Ti substituting for Al at the Σ5 (310)[001] symmetric tilt grain boundary in θ-CuAl2, 1.1 at/nm² of solute by PBEsol (remark: not checked against measurements; may include another fault beside the boundary) => segregation energy from the same sort of site in bulk CuAl2 (negative if bound) (most stable site) -0.44 eV